DFT results

A (001)-oriented surface of triclinic copper(II) tantalate (CuTa2O6) (P-1, no. 2) (5.9 Å thick layer) was studied in r²SCAN+D3(BJ)-ATM (remark: not the ground state), where its ionization potential (IP) equals 5.48 eV.
The (100) surface of TbOCl (P4/nmm) (3.9 Å film) was studied in r2SCAN meta-GGA, where its ionization potential (IP) equals 5.11 eV.
A (100)-oriented surface of orthorhombic Mg2ZnO3 (Cmc21, no. 36) (9.8 Å thick layer) was studied in GGA-PBEsol, where its ionization potential (IP) equals 5.45 eV.
Within r2SCAN meta-GGA, a (001)-oriented surface of orthorhombic RbAuCdS2 (Pcca, no. 54) (10.4 Å thick layer) is found to have an ionization potential (IP) of 3.72 eV.